- 3C-SiC in F4̄3m, Be replacing Si, 1 × 10²⁰ cm⁻³ defects in the -1 charge state, 1 unpaired electron each, excluding scattering by free carriers: r2SCAN + T-matrix and Boltzmann transport (remark: this method missed its lab check on dopants that give free carriers; leaves out scattering by the defect's spin or reorientation; may not be converged in the phonon mesh) LTC at 300 K with the defect modelled solely by its mass difference ΔM 419 W m-1 K-1